Within mBJ, monoclinic Al4PAsSb2 (Cm) (uniaxial strain ε = -3% along [001]) is found to have a m_e* of 0.41 mₑ.

Within r2SCAN, rhombohedral Hf2FeN (hafnium iron nitride) (R3m) is found to have a ρ of 12.26 g/cm^3, an average nearest-neighbor distance of 2.360 Å, a lattice constant a of 3.142 Å, a lattice parameter c of 20.29 Å and a mean bond length between the Fe site and its 12 nearest neighbours of 2.936 Å.

Within HSE06, rhombohedral TlCrF6 (thallium chromium fluoride) (R-3) is found to have a V/N of 14.4 A^3/atom.

rhombohedral LaTlS2 (lanthanum thallium sulfide) (R-3m) was studied in PBEsol (remark: without LO-TO splitting), where its ω_max(Γ) equals 238 cm^-1.

Within PBEsol, HfTi7B4N4 (Cm) is found to have a D(E) averaged from about 0.4 eV below to about 0.4 eV above E_F of 0.374 states/eV per atom.

trigonal Ta2WSiC4 (P3m1) (+2.25% (0001) biaxial strain, out-of-plane dimension fixed) was studied in r2SCAN, where its D(E) averaged from about 0.2 eV below to about 0.2 eV above E_F equals 0.485 states/eV per atom, its energy relative to the unstrained structure equals 18.60 meV per atom and its average in-plane normal stress (+ tensile, − compressive) equals 9.778 GPa.

Within PBEsol+DMFT, rutile VO2 (P42/mnm) (+2.4% shear strain between [110] and [001]) is found to have a maximum PM-phase persistent d-shell moment of 0.676 μB, a largest equal-time local magnetic moment of any d shell of 1.581 μB and a quasiparticle mass renormalization of 2.044.

tetragonal NbCoSe2 (niobium cobalt selenide) (P-4m2) was studied in HSE06, where its magnetization M equals 0.21 Bohr magnetons per atom.